DFT results

At the LDA level, a neutral In-on-Au antisite (next to 5 Au, 4 In and 1 Sn) in Au6In2Sn (space group C2/m) (27-atom cell, from the pure elements) (remark: doubtful: it includes the strain energy of another functional's geometry) shows a formation energy of -0.1 eV.
According to AM05, a neutral Ni vacancy in ZrNi4Ga (space group F-43m) (24-atom cell, from the pure elements) (remark: doubtful: it includes the strain energy of another functional's geometry) has a formation energy of 1.6 eV.
At the PET-MAD-S 1.6 (machine-learned potential) level, neutral V_Ti in Hf2TiInN (space group P4/mmm) (30-atom cell, from the pure elements) shows a formation energy of 1.9 eV.
According to r²SCAN, a neutral Sb vacancy in InAu2Sb (space group Pm) (32-atom cell, from the pure elements) has a formation energy of 0.8 eV.
At the PET-MAD-S 1.6+D3(BJ) (machine-learned potential) level, neutral V_Cd (site 2 of 4) in ordered Cd0.625Hg0.375Te (space group P-4) (32-atom cell, from the pure elements) shows a formation energy of 2.3 eV.
According to GGA-PBEsol, neutral Te_i in Cd3Se2Te (space group I-4m2) (30-atom cell, from the pure elements) has a formation energy of 1.6 eV.
According to r²SCAN, neutral Sc_Mo (next to 6 Mo and 2 Sc) in ScMo5 (space group Cmmm) (36-atom cell, Sc-rich) has a formation energy of 0.8 eV.
At the HSE level, neutral V_Zn (5-fold site) in Ca2Zn3Ga4Al (space group P-4m2) (40-atom cell, from the pure elements) (remark: doubtful: it includes the strain energy of another functional's geometry) shows a formation energy of 1.0 eV.
According to r²SCAN, neutral V_Si in Mo2Si (space group I4/mcm) (24-atom cell, Si-rich) has a formation energy of 2.7 eV.
According to r²SCAN+D3(BJ), neutral Se_Te (site 4 of 5) in InSb3SeTe5 (space group R3m) (40-atom cell, from the pure elements) has a formation energy of -0.2 eV.
According to r²SCAN, neutral S_Te in Hf3S5Te (space group P31m) (54-atom cell, from the pure elements) (remark: doubtful: it includes the strain energy of another functional's geometry) has a formation energy of -1.4 eV.
At the GGA-PBEsol level, neutral V_S (next to 5 Cd and 1 Sn) in Cd3SnS4 (space group P4/mmm) (32-atom cell, from the pure elements) shows a formation energy of 2.4 eV.
At the r²SCAN+rVV10 level, a neutral In interstitial in In4Al4As3Sb5 (space group Cm) (32-atom cell, from the pure elements) (remark: doubtful: it includes the strain energy of another functional's geometry) shows a formation energy of 2.9 eV.
At the r²SCAN level, a neutral Ti vacancy (site 1 of 3) in Ti5C3P2 (space group R-3m) (40-atom cell, from the pure elements) shows a formation energy of 7.7 eV.
At the vdW-DF-cx level, a neutral Hg vacancy (site 2 of 3) in CdHg3Zn2Te6 (space group Pm) (24-atom cell, from the pure elements) (remark: doubtful: it includes the strain energy of another functional's geometry) shows a formation energy of 1.5 eV.
At the GGA-PBEsol level, neutral V_F in YSeF (space group P4/nmm) (24-atom cell, from the pure elements) shows a formation energy of 5.8 eV.